First-principles data

Task: estimate the LDA result for Zr2GeSi3N8 in Pm (remark: doubtful: it includes the strain energy of another functional's geometry).
Answer: E_mix (ref. Ge3Si3N8 and Zr3Si3N8, both Pm) -6.795 meV per atom